Compound, Symmetry, System, Functional, Remark, Result, expt.
MgTaIr2, "P4/mmm, #123", -, DFT (r2SCAN), -, density of states within about 0.2 eV of the Fermi level 0.510 states/eV per atom; mean Fermi velocity 6.175 10⁵ m/s, -
NaLiBe2As2 (11-20) surface, "P-3m1, #164", 9.5-Å-thick slab, DFT (PBEsol), -, electron affinity 3.25 eV, -
Pd5SnSe2, -, ultrathin sheet, rev-vdW-DF2, -, work function 4.88 eV, -
Pd2Ni12Ge7, P-6, "neutral Ni-on-Ge antisite (site 1 of 3), 42-atom cell", r2SCAN+rVV10, -, density of states within about 0.4 eV of the Fermi level 0.543 states/eV per atom; spin polarisation near the Fermi level -16.53 %; net spin moment of the cell 2.45 μB; largest spin moment on one atom 0.968 μB, -
Ti8CN4, "R-3m, #166", "neutral interstitial Ar (Ar(i)), 26-atom host supercell, chemical potentials taken from the elemental phases", MACE-MPA-0 (machine-learned potential), -, formation energy -0.31 eV, -
chalcopyrite zinc tin arsenide, -, "Zn-site Cd (Cd(Zn)), site fraction 1/8", B3PW91, -, calculated widest gap near the Fermi level 0.797 eV; calculated gap between filled and empty levels 0.797 eV, undoped ZnSnAs2 (I-42d): band gap = 0.7 eV
KFeCr2O8, "C2/m, #12", -, DFT (r2SCAN), not the ground state, lattice constant a 8.630 Å; lattice constant b 5.488 Å; lattice constant c 7.669 Å, -
scandium(III) selenide, "R-3, #148", "Sc-site Sn (Sn(Sc)) (site 3 of 3), site fraction 1/16", DFT-LDA, doubtful, net spin moment of the cell 0.001 μB; largest spin moment on one atom 0.000 μB, -
MgYAuAg (110) surface, "F-43m, #216", 4.9-Å-thick slab, hybrid DFT (HSE06), doubtful: it includes the strain energy of another functional's geometry, surface energy 0.97 J/m2, -
magnesium sesquicarbide, "Pnnm, #58", "C-site Ni (Ni(C)) (2-fold site), site fraction 1/24", vdW-DF2, doubtful: it includes the strain energy of another functional's geometry, substitution energy 2.94 eV, -
monoclinic zinc molybdate, -, "Zn-site Cu (Cu(Zn)), site fraction 1/4", PBEsol+SOC, -, "net spin moment of the cell 0.997 μB; largest spin moment on one atom 0.582 μB; largest orbital moment on one atom, in size 0.108 μB", -
InAlSb2, R3m, "(11-20) surface, 11.2 Å film", PET-OMat-S+D3(BJ) (machine-learned potential), -, surface energy 0.61 J/m2, -
ilmenite-type ZnSnO3, R-3, "V substituting for Zn, 25% V", DFT-LDA, "doubtful: the moment doesn't fit the electron count, so bands are partly filled on this k-mesh", net spin moment of the cell 2.71 μB; largest spin moment on one atom 2.187 μB, -
V2CdCl6, "C2/m, #12", "ultrathin sheet, 2L", DFT (r2SCAN), not the ground state, ionization potential 5.36 eV, -
Sr2SnSe4, "Ama2, #40", "Se-site P (P(Se)) (4-fold site), site fraction 1/16", DFT (r2SCAN), -, substitution energy 2.55 eV, -
Ta3Nb4N7, P3m1, "Bi substituting for Nb (site 2 of 4), 25% Bi", DFT (r2SCAN), -, lattice constant a 2.995 Å; lattice constant c 21.01 Å; mean distance from the doped site to its 6 nearest neighbours 2.748 Å; change in volume per atom 7.703 %, -
Mg2HgZn3Te6, "P3m1, #156", "Te-site Br (Br(Te)) (site 1 of 6), site fraction 1/18", DFT (PBEsol), -, lattice constant a 4.457 Å; lattice constant c 21.61 Å; mean distance from the doped site to its 4 nearest neighbours 2.831 Å; change in volume per atom 0.764 %, -
Ca5Ga3, Fmmm, "Na substituting for Ca (4-fold site), 1 in 20", r2SCAN+SOC, doubtful: it includes the strain energy of another functional's geometry, substitution energy 0.62 eV, -
V2Pt, I4/mmm, "(001) surface, 11.8 Å film", DFT (r2SCAN), -, density of states within about 0.2 eV of the Fermi level 1.373 states/eV per atom, -
FeCoSi, "P-62m, #189", -, PET-OMat-S (machine-learned potential), -, volume 11.5 Å³/atom, -
Ru3Co2NiCu2, C222, -, DFT (PBEsol), -, lattice constant a 5.081 Å; lattice constant b 7.287 Å; lattice constant c 5.082 Å, -
NaCl-type plutonium arsenide, -, -, rMS-RPBEl, -, magnetic moment 2.49 μB/atom, "saturation moment per atom = 0.175 μB (NaCl type, extrapolated to 0 K)"
Ti6WIr5 (010) surface, "Cmmm, #65", 12.9-Å-thick slab, hybrid DFT (HSE06), -, work function 4.64 eV, -
CdHg4SeS3Te, C222, -, DFT (r2SCAN), -, formation energy -0.32 eV/atom, -